Within DFT (PBEsol), tetragonal (P42/nmc) ZrO2 co-doped with Y on 12.5% and Ti on 6.25% of the cation sites, with compensating vacancies on 3.12% of the O sites (relaxed lattice parameters and positions (zero stress), one Zr26Y4Ti2O62 SQS, no configurational averaging) (remark: not checked against measurements; the tetragonal cell is distorted, and is tetragonal only on average; the cell is held, and may deform if free) is found to have a mean optical permittivity of 5.49.

a-In-Ga-Zn-O (In:Ga:Zn = 1:3:6) containing an Cl_i defect (site with chloride when q = -1, Cl–Zn bond lengths 2.36 and 2.51 Å, n-type limit with EF at the CBM, vs. 1/2 Cl2) was studied in DD-PBE0 (remark: a learned potential made the glass; not checked against measurements; one site in one model), where its formation energy (charge -1) equals -1.97 eV.

Tetrakis(dimethylamido)hafnium adsorbed on a full inhibitor layer of ethanol (bound by EtOH + OH* → C2H5O* + H2O; 3.4 per nm²) on amorphous MoO3 with 4.1 OH per nm² (a model of molybdenum's native oxide) (1.46 nm² cell) was studied in transition-state theory on r2SCAN+rVV10 (remark: not checked against measurements; one patch of a glass that a learned potential made; with estimated vibrations), where its Arrhenius activation energy of molecular desorption (250 °C) equals 1.75 eV, its log10 of the prefactor of molecular desorption in s⁻¹ (250 °C) equals 20.4, its log10 of the rate constant of molecular desorption in s⁻¹ (150 °C) equals -0.5, its log10 of the rate constant of molecular desorption in s⁻¹ (250 °C) equals 3.6 and its log10 of the rate constant of molecular desorption in s⁻¹ (350 °C) equals 6.3.

An In atom (bonded to 6 O; 3.71 Å from the defect) at interstitial H (charge -1; as H on metal; nearest metals Zn at 1.7 Å, Zn at 1.9 Å, In at 2.2 Å, Zn at 2.7 Å and Ga at 3.5 Å) in In-Ga-Zn oxide (amorphous, 1:1:2 metal atomic ratio) was studied in DFT (r2SCAN) (remark: such values missed their lab check, which had only other elements; a learned potential made the glass; usually not the lowest form at this charge), where its quadrupole coupling C_Q of ¹¹⁵In equals 189 MHz and its field-gradient asymmetry η equals 0.49.

Within DFT (r2SCAN), the Σ41 (443)[1-10] symmetric tilt grain boundary in bcc Ta (remark: may depend on the cell's size) is found to have a radius of the largest interstitial hole, to the nearest nucleus of 2.15 Å.

Within r2SCAN-D4/SMD//B3LYP-D4 with no outer waters, the aqueous conversion of [Ti(C6H4O2)2(H2O)2] (distorted octahedral, singlet, ligand bound by 4 phenolic O) to [Ti(C6H4O2)(C6H5O2)(OH)(H2O)] (octahedral, singlet, ligand bound by 3 phenolic O and 1 phenolic OH, protonated at coordinated phenolic O) (balanced by liquid water; ligand, in any protonation state: catecholate) (remark: not checked against measurements) is found to have a standard Gibbs energy change at 25 °C of 3.5 kJ/mol.

dissociative electron attachment to gas-phase NiCl2(C2H4) producing NiCl2⁻ and C2H4 was studied in ωB97M-V//ωB97X-D3(BJ) (remark: not checked against measurements), where its thermochemical threshold energy at 0 K equals -2.37 eV.

the CH2CCHCCH2 adsorbate on the Al/Rh-terminated RhAl(110) facet was studied in optB88-vdW//rev-vdW-DF2 (remark: the same calculation in rev-vdW-DF2 missed its lab check), where its formation energy (against CH4(g) and H2(g)) equals 5.33 eV.

cubic perovskite CsHgCl3 (geometry optimized at the r²SCAN level) was studied in r2SCAN+SOC + Boltzmann transport with a constant relaxation time (remark: the same calculation in r2SCAN missed its lab check on Hall coefficients for a constant mean free path; without dispersion, so weakly bound layers or chains may lie too far apart; its Fermi surface is small, so slight doping could change this greatly; it has a gap, or nearly one, in some functional, so may be no metal; may not be converged), where its ordinary weak-field Hall coefficient at 295 K (negative if electron-like) equals -954 ×10⁻¹⁰ m³/C.

Within a collision-limit estimate on PBE0-D3(BJ), the gas-phase reaction SiH3(OiPr) → SiH2(OiPr) + H (remark: not checked against measurements) is found to have a log10 of an upper bound on the high-pressure rate constant in s⁻¹ (200 °C) of -23.5, a log10 of an upper bound on the high-pressure rate constant in s⁻¹ (300 °C) of -16.4 and a log10 of an upper bound on the high-pressure rate constant in s⁻¹ (400 °C) of -11.5.

monoclinic CuAl (C2/m) (Al-rich by 0.2 at.%, β = 125°) was studied in r2SCAN + transition-state theory with r2SCAN vibrations (remark: this method missed its lab check on diffusion in compounds; leaves out a mechanism that could be faster; a lower path may exist), where its Arrhenius activation energy at 300 °C of the net-transport (not tracer) diffusivity of whole formula units (along b) equals 1.62 eV, its log10 of the net-transport (not tracer) diffusivity of whole formula units in cm²/s at 100 °C (along b) equals -24.4, its log10 of the net-transport (not tracer) diffusivity of whole formula units in cm²/s at 300 °C (along b) equals -16.8, its log10 of the net-transport (not tracer) diffusivity of whole formula units in cm²/s at 400 °C (along b) equals -14.6, its prefactor of the net-transport (not tracer) diffusivity of whole formula units (along b) equals 0.003 cm²/s and its activation volume of the net-transport (not tracer) diffusivity of whole formula units (along b) equals 0.51 atomic volumes.

Within r2SCAN+rVV10 on rev-vdW-DF2 geometries, an ordered monolayer of the sulfonic acid C8H18O3S (R-SO3H → RSO3* + H*, R = octyl, H* on a surface anion) on bare (0001) surface of α-Al2O3 (2.56 molecules/nm², 1 per cell) (remark: not checked against measurements) is found to have a reaction energy per molecule (from the uncoated surface and the gas, negative if favourable) of -3.50 eV.

AuCu3-type YSn3 (Pm-3m) (geometry optimized at the r²SCAN level) was studied in LAK + Boltzmann transport with a constant relaxation time (remark: the same calculation in r2SCAN missed its lab check on Hall coefficients for a constant mean free path; the mean Hall coefficient's sign depends on the scattering that is assumed), where its ordinary weak-field Hall coefficient at 295 K (negative if electron-like) equals -0.448 ×10⁻¹⁰ m³/C.

Within ωB97M-V//ωB97X-D3(BJ), gaseous (CH3)3SiCH2Si(CH2)(CH3)2 (remark: not checked against measurements) is found to have an adiabatic electron affinity of 1.08 eV.

Within transition-state theory on r2SCAN+rVV10, the reaction MoO2Cl2 → MoOCl2* + O* (dissociative adsorption) on pristine Pt(111) surface (1.07 nm² simulation cell) (remark: this method missed its lab check on barriers; its electronic state is in doubt; other bonds change too) is found to have a log10 of the rate of crossing the barrier in s⁻¹ (from the gas at 1 Torr, per free site, 300 °C) of 3.9 and a log10 of the rate of crossing the barrier in s⁻¹ (from the gas at 1 Torr, per free site, 400 °C) of 3.4.

the reaction AlH(CH3)Br* → Al(CH3)Br* + H* on Al-terminated Al3Ti(110) was studied in r2SCAN+rVV10//rev-vdW-DF2 (remark: this method puts whole depositions too far uphill), where its reaction energy (each species adsorbed separately) equals 0.00 eV.